1. InSb2S4Cl (C2/m): r²SCAN+rVV10 (remark: without LO-TO splitting) highest zone-center phonon frequency 306 cm-1
2. tungstenite (tungsten disulfide) (P6_3/mmc): hybrid DFT (HSE06) calculated band gap 1.7 eV; vs measured: band gap 1.35 eV (2H, single crystal, 300 K, indirect, optical absorption)